First-principles data

Formula  Space group  System  Theory  Cell volume per atom [Å³/atom]
bayerite H3AlO3  #14  -2% biaxial strain in the (100) plane  MACE-MPA-0+D3(BJ) (machine-learned potential)  7
ZrHf7Si8  Cmmm  -  PET-OMat-S (machine-learned potential)  18